Calculations on Tb2SBr2 (R-3m) with r2SCAN+D4 (remark: 4f moments left out) yield a magnetic moment of 0.00 μB/atom.

Calculations on hexagonal PrAuPb (P6$_{3}$/mmc) with DFT-r2SCAN (remark: 4f moments left out) yield a magnetic moment of 0.00 μB/atom.